First-principles data

InAl3As4 [P-43m], S on As's site, an ordered alloy by DD-RSH-CAM => nearest-neighbor S-Al distance (charge state -1) 2.27 Å, distance of the S atom from the lattice site, charge -1 0.60 Å